First-principles data

PBEsol on HSE06 bands + SOC predicts that zinc-blende AlAs (space group F-43m) (+1.2% shear strain between [001] and [110]) has an electron mobility at 300 K (mean over directions) of 468.8 cm²/(V s) and a hole mobility at 300 K (mean over directions) of 258.3 cm²/(V s). Experimentally, AlAs (F-43m) has an electron mobility of 280 cm²/(V s) (300 K, weak doping limit). Experimentally, unstrained AlAs (F-43m) has a hole mobility of 105 cm²/(V s) (300 K).
PET-OMat-S (machine-learned potential) gives cubic Pd7Ti (space group Fm-3m) a volume of 15 Å³/atom.
PET-MAD-S 1.6 (machine-learned potential) gives hexagonal BBaFO3Zn (space group P-6) (+3% biaxial strain in the (11-20) plane, other dimensions held) an energy relative to the unstrained cell of 13.74 meV/atom and a mean in-plane stress, positive in tension of 4.998 GPa.
HSE06 gives monoclinic BrClH2K4 (space group P2/m) (-1.5% biaxial strain in the (001) plane) a volume of 28 Å³/atom.
PET-OMat-S (machine-learned potential) gives tetragonal Ca2LiNRh (space group P4/mmm) an elastic constant C44 of 27.18 GPa, a Poisson's ratio (Hill average) of 0.253, a longitudinal speed of sound in a polycrystal of 5.634 km/s, a transverse speed of sound in a polycrystal of 3.239 km/s and an elastic Debye temperature of 397.1 K.
HSE06 gives Ag2ZnSiS4 (space group Pc) a computed band gap of 3.0 eV. As measured, Ag2ZnSiS4 (Pc) has a band gap of 3.28 eV (monoclinic, direct).
rev-vdW-DF2 predicts that trigonal Ga2Mg2Se5 (space group P-3m1) has an energy of formation of -0.9 eV/atom.
BEEF-vdW predicts that RhIn2 (space group Fm-3m) has a volume of 22 Å³/atom.
r2SCAN+D4 predicts that tetragonal BeCl4Cu2 (space group I-42m) has a mean electron mass of 0.38 m_e.
r2SCAN predicts that monoclinic Cs2PbS4Th (space group P2/m) has a computed band gap of 2.1 eV.
r2SCAN gives trigonal CdMgSe4Zn2 (space group P3m1) a volume of 25 Å³/atom.
PET-MAD-S 1.6 (machine-learned potential) gives trigonal Au2Ca3 (space group P-3m1) a lowest optical phonon at the zone centre (negative if imaginary) of 56.61 cm⁻¹.
SevenNet-0 (machine-learned potential) gives ScIn2AlN4 (space group Pmm2) a lowest optical phonon at the zone centre (negative if imaginary) of -254.2 cm⁻¹.
HSE06 predicts that tetragonal MoNb6Zn (space group I4/mmm) has a density of states within about 0.2 eV of the Fermi level of 0.874 states/eV per atom.
PBEsol predicts that orthorhombic AlGdPdZn2 (space group Imm2) has a net moment of 1.4 μB/atom.
PBEsol gives YScCTe (space group P-3m1) an energy of formation of -0.9 eV/atom.